We ran PBEsol ΔSCF on r2SCAN+rVV10 geometries on a surface Mo atom (bonded to O and 10 Mo, and to O of the adsorbate; 1.1 Å below the adsorbate-free surface's top heavy atom) beside reacted CF3COOH (split into C2F3O2 (on Mo) and H (on Mo)) on Mo(110) surface with a 1/2 ML (2×1) oxygen overlayer in threefold sites (areal coverage of 0.89 per square nanometer) (remark: its lab check passed, but had no case like this; other products may be lower) and found that its core-level Mo 3d5/2 binding energy (from the Fermi level, calibrated to one measured line) is 228.19 eV and its core-level Mo 3d5/2 binding-energy shift (relative to the substrate's own line) is 0.30 eV.